Calculated properties

* benzaldehyde adsorbed on bare Mo(110), coverage 0.89 per nm², intact: r2SCAN+rVV10 shortest bond length between an C atom of the adsorbate and an Mo atom of the surface 2.17 angstrom, shortest bond length between an O atom of the adsorbate and an Mo atom of the surface 1.99 angstrom, largest C-O bond length change upon adsorption 0.150 angstrom, largest Δr(C–C) upon adsorption 0.064 angstrom, largest C-H bond length change upon adsorption 0.019 angstrom